Calculated properties

## h-boron nitride (space group P6$_{3}$/mmc), carbon–magnesium complex (C$_{B}$–Mg$_{B}$), at the measured lattice, charge +1, spin 1/2, about C1 symmetry, nucleus: B with 3 N at 1.42 to 1.44 Å, 1.42 Å from the atom with the most spin
DD-PBE0 on HSE06 geometries results
¹¹B isotropic HFCC: -16.1 MHz
dipolar hyperfine coupling T of ¹¹B (A∥ = a$_{iso}$ + 2T): 3.69 MHz
boron-11 quadrupole coupling constant (QCC): 3.77 MHz
integrated spin magnetization in the atom's Voronoi volume: -0.001 electrons

## Mg_Al at the Σ3 (111)[1$\bar{1}$0] STGB in CsCl-type RuAl, one solute atom per 0.62 nm²
r2SCAN results
remark: not checked against measurements; the fracture surfaces are metastable
change in ideal work of separation per segregant atom, Rice-Wang thermodynamic model, segregant at its most favourable site on either fracture surface (negative if embrittling): -0.43 eV
work of separation with solute minus that without, per area (solute at the most stable site of either fracture surface): -0.11 J/m²
solute segregation energy to the free surface of RuAl, substitutional bulk reference, most favourable site on either fracture surface (negative favours segregation): -1.49 eV

## H–Si(100)(2×1) with one Si–H bond per dimer atom, Ta atom (in a molecule with no bond to the surface; bonded to 5 N) of intact adsorbed Ta(NMe2)5, coverage 0.85 per nm²
r²SCAN ΔSCF on r²SCAN+rVV10 geometries results
remark: not checked against measurements; less sure for a transition metal in a compound
Ta 4f7/2 XPS shift relative to Ta bonded to 5 N in pentakis(dimethylamido)tantalum vapor: -0.68 eV
initial-state part of the Ta 4f7/2 shift (relative to Ta bonded to 5 N in gaseous Ta(NMe2)5): 0.28 eV
final-state (screening) part of the Ta 4f7/2 shift (relative to Ta bonded to 5 N in gaseous Ta(NMe2)5): -0.96 eV

## vertical heterostructure of one PtS$_{2}$ monolayer on one polar α-In$_{2}$Se$_{3}$-type Ga$_{2}$S$_{3}$ monolayer, 1×1 on 1×1 cells, the polar layer strained to fit, the polar layer's dipole towards PtS2, which lies on its fourfold side
rev-vdW-DF2 results
remark: not checked against measurements; this method probably binds layers somewhat too strongly
E$_{b}$: 17.90 meV/Å²

## amorphous In-Ga oxide (In:Ga = 1:5), O atom (neighbours Ga at 1.90 Å (which has 4 O), Ga at 1.90 Å (3 O), Ga at 1.97 Å (5 O); 2.42 Å from the defect) at an O vacancy holding one H (charge -1; as H on metal; the missing O was bonded to 3 Ga; nearest metals Ga at 1.7 Å, Ga at 1.8 Å, Ga at 2.2 Å, In at 3.2 Å and Ga at 3.4 Å)
LAK ΔSCF on r²SCAN geometries results
remark: not checked against measurements; a learned potential made the glass; metals trap two of the electrons, and in HSE06 such forms are almost never as stable as charge +1; without the cell's charged background, about 0.2 eV higher per unit of positive charge
O 1s core-level binding energy shift relative to the O average in the defect-free film: 0.46 eV

## trinickel silicide (Ni$_{3}$Si) (space group Pm$\bar{3}$m), lithium diffusion by exchange with a vacancy, on Ni's site, paired with a vacancy of Ni, rich limits set by the pure elements or spontaneous vacancies, ignoring other compounds
optB86b-vdW on r²SCAN geometries results
remark: the same calculation in r2SCAN missed its lab check; an upper bound; diffusion in real samples may be far faster
Ni-rich activation energy for diffusion via equilibrium vacancies: 2.43 eV
Si-rich activation energy for diffusion via equilibrium vacancies: 1.83 eV

## reaction HfF$_{4}$* + SiCl$_{3}$* → HfF$_{3}$* + SiCl$_{3}$F* on HfSi(210) with Si termination (axis convention b < c < a)
r²SCAN+rVV10//rev-vdW-DF2 results
remark: the same calculation in rev-vdW-DF2 missed its lab check; further bonds break past the saddle; the top lies below the separated reactants or products
activation barrier with respect to the separately adsorbed reactants: 1.45 eV

## bare Ge(100), with buckled dimers (p(2×2)), surface Ge atom (bonded to 3 Ge, and to N of the adsorbate; 0.7 Å below the adsorbate-free surface's top heavy atom; one of 2 alike) beside the adsorbed product of the step N2H4 → NHNH2* + H* (N2H4 dissociates at a bond to H), coverage 0.78 per nm²
r²SCAN+rVV10 results
remark: the product may have lower forms
d$_{min}$(Ge–Ge): 2.44 Å
maximum bond distance r$_{max}$(Ge–Ge): 2.46 Å
Ge–N(ads) bond length: 1.94 Å

## surface-hydroxylated α-Al$_{2}$O$_{3}$(0001) with bridge-bonded OH at an areal density of 15.3 nm⁻², band of the symmetric C-H stretch of CH3 bonded to C (2 modes per cell) at the reacting site after the step Ru(dmbd)(CO)3 → Ru(dmbd)(CO)2* + CO (dmbd = 2,3-dimethylbutadiene), 1.4 nm² cell
PBEsol results
remark: the product may have lower forms
average interatomic distance in the bonds that stretch: 1.105 Å

## zinc-blende GaAs (space group F-43m), interstitial Ru, net spin 0 μB at charge +2 and 1 μB at charge +1
DD-r²SCAN results
(+2/+1) level relative to the valence band maximum: 0.22 eV
(+2/+1) level's depth below the conduction band minimum: 1.13 eV

## CH2CH2I adsorbed on Mo(110) precovered with 3.6 PF3 per nm², 1.12 nm² cell
rev-vdW-DF2 results
closest C(ads)–Mo(surf) contact: 2.32 Å
closest H(ads)–Mo(surf) contact: 2.06 Å
closest I(ads)–Mo(surf) contact: 2.79 Å
maximum C-H bond length within the adsorbate: 1.15 Å
d_C–C of the adsorbed species: 1.50 Å
carbon–iodine bond length in the adsorbate: 2.33 Å

## the gas-phase oxidative addition RhCp + PH3 → RhH(PH2)Cp
ωB97M-V//ωB97X-D3(BJ) results
remark: this method missed its lab check on transition metals' reaction enthalpies
ΔH of reaction at 298 K: -157.3 kJ mol⁻¹
free enthalpy of reaction Δ$_{r}$G at 100 °C and 1 bar: -101.3 kJ mol⁻¹
free enthalpy of reaction Δ$_{r}$G at 200 °C and 1 bar: -85.8 kJ mol⁻¹
free enthalpy of reaction Δ$_{r}$G at 300 °C and 1 bar: -70.3 kJ mol⁻¹
free enthalpy of reaction Δ$_{r}$G at 400 °C and 1 bar: -55.0 kJ mol⁻¹